rhombohedral Zn6MgS6Se (R3m) was studied in r2SCAN+rVV10, where its cell volume per atom equals 20.2 Å³/atom. Within PET-OMat-S (machine-learned potential), tetragonal Y2TiNbGe2 (P-4m2) is found to have a cell volume per atom of 21.2 Å³/atom.